r²SCAN+rVV10 gives glassy Te0.56Ge0.24As0.2 (remark: a learned potential made the glass) an electronic dielectric constant of 15.6 and a static dielectric constant of 24.0. r²SCAN+rVV10 gives glassy Hf0.65Ta0.35O2.17 (remark: a learned potential made the glass) an electronic dielectric constant of 4.48 and a static dielectric constant of 20.0. r²SCAN+rVV10 predicts that glassy B0.68Y0.32O1.5 (remark: a learned potential made the glass) has an electronic dielectric constant of 2.88 and a static dielectric constant of 8.79. r²SCAN+rVV10 predicts that glassy Si0.62B0.38O1.81 (remark: a learned potential made the glass) has an electronic dielectric constant of 2.13 and a static dielectric constant of 3.59. r²SCAN+rVV10 predicts that glassy Al0.66Mg0.22Zr0.12O1.45 (remark: a learned potential made the glass) has an electronic dielectric constant of 3.04 and a static dielectric constant of 11.0. r²SCAN+rVV10 gives glassy Si0.88Ti0.12Ox (remark: a learned potential made the glass; the cells have voids) an electronic dielectric constant of 2.40 and a static dielectric constant of 4.61. r²SCAN+rVV10 gives amorphous Hf79Zr21 oxynitride with 7% N (remark: a learned potential made the glass) an electronic dielectric constant of 4.71 and a static dielectric constant of 22.7. r²SCAN+rVV10 gives glassy O-Zn-Sn (20 at.% Zn and 20 at.% Sn, balance O) (remark: a learned potential made the glass) an electronic dielectric constant of 4.34 and a static dielectric constant of 15.9. r²SCAN+rVV10 predicts that glassy Al0.61Mg0.17P0.14Si0.08O1.6 (remark: a learned potential made the glass) has an electronic dielectric constant of 2.65 and a static dielectric constant of 7.84. r²SCAN+rVV10 gives glassy Zr0.5Ti0.39Nb0.11O2.06 (remark: a learned potential made the glass) an electronic dielectric constant of 4.97 and a static dielectric constant of 26.0. r²SCAN+rVV10 gives glassy Zr0.51Al0.37La0.12O1.75 (remark: a learned potential made the glass) an electronic dielectric constant of 3.97 and a static dielectric constant of 17.6. r²SCAN+rVV10 predicts that glassy Zr0.64Si0.36O2 (remark: a learned potential made the glass) has an electronic dielectric constant of 3.75 and a static dielectric constant of 14.8. r²SCAN+rVV10 predicts that glassy aluminum boron zirconium oxynitride (B/(Al+B+Zr) = 0.21, Zr/(Al+B+Zr) = 0.15, N/(N+O) = 0.14) (remark: a learned potential made the glass) has an electronic dielectric constant of 3.26 and a static dielectric constant of 9.90. r²SCAN+rVV10 predicts that glassy S0.85Ge0.1Si0.05 (remark: a learned potential made the glass) has an electronic dielectric constant of 4.33 and a static dielectric constant of 5.05. r²SCAN+rVV10 predicts that glassy Ta0.35Te0.65O2.17 (remark: a learned potential made the glass) has an electronic dielectric constant of 4.46 and a static dielectric constant of 21.3. r²SCAN+rVV10 gives amorphous Zn60Sn32Al8 oxide (remark: a learned potential made the glass) an electronic dielectric constant of 4.07 and a static dielectric constant of 13.0. r²SCAN+rVV10 predicts that glassy Si0.44Ca0.4Al0.16O1.52 (remark: a learned potential made the glass) has an electronic dielectric constant of 2.61 and a static dielectric constant of 8.24. r²SCAN+rVV10 predicts that glassy Ba0.45Zn0.32Si0.23O1.23 (remark: a learned potential made the glass) has an electronic dielectric constant of 3.28 and a static dielectric constant of 13.7. r²SCAN+rVV10 gives glassy In0.66Zn0.16Ga0.11Sn0.07O1.46 (remark: a learned potential made the glass) an electronic dielectric constant of 4.43 and a static dielectric constant of 15.1. r²SCAN+rVV10 gives glassy Ti0.53Al0.47O1.77 (remark: a learned potential made the glass) an electronic dielectric constant of 4.31 and a static dielectric constant of 22.3. r²SCAN+rVV10 predicts that glassy Zn0.6Sn0.23In0.17Ox (remark: a learned potential made the glass) has an electronic dielectric constant of 4.37 and a static dielectric constant of 15.7. r²SCAN+rVV10 gives amorphous Si41B34Li25 oxide (remark: a learned potential made the glass) an electronic dielectric constant of 2.25 and a static dielectric constant of 4.84. r²SCAN+rVV10 gives glassy Se0.68As0.32 (remark: a learned potential made the glass) an electronic dielectric constant of 8.20 and a static dielectric constant of 11.3. r²SCAN+rVV10 gives glassy Al0.65Ti0.19La0.16O1.59 (remark: a learned potential made the glass) an electronic dielectric constant of 3.47 and a static dielectric constant of 13.5.